We ran r²SCAN+rVV10 on TiN(001) on ZrC(110) (rock salt structure) and found that its interfacial work of separation is 2.25 J/m^2, its min(W_sep, 2γ_metal) is 2.25 J/m^2 and its wetting angle θ is 79 degrees.